Simulation summary

At the DFT-HSE06 level, Hf at the Al position paired with an Al vacancy in wurtzite AlN (space group P6_3mc, #186) (charge 0, spin 1, about Cs symmetry, nucleus: Al with 4 N at 1.87 to 1.89 Å, 1.89 Å from the atom with the most spin, mean of 2 alike) shows a ²⁷Al nuclear quadrupole coupling constant (NQCC) of 4.07 MHz, an asymmetry parameter of the electric-field-gradient (EFG) tensor of 0.58, a local spin population from Voronoi analysis of 0.003 electrons, a local s-channel spin population (PAW-sphere projection) of -0.003 electrons, a l = 1 component of the spin population in the atom's PAW sphere of -0.005 electrons and a d-orbital spin population in the atom's PAW sphere of 0.005 electrons.

According to DD-PBE0 on HSE06 geometries, Ca at the Al position paired with an Al vacancy in α-Al2O3 (charge -3, spin 1/2, about C1 symmetry, nucleus: Al with 6 O at 1.83 to 1.97 Å, part of the defect, 3.7 Å from the atom with the most spin) has a ²⁷Al nuclear quadrupole coupling constant (NQCC) of -6.91 MHz and a local spin population from Voronoi analysis of 0.000 electrons.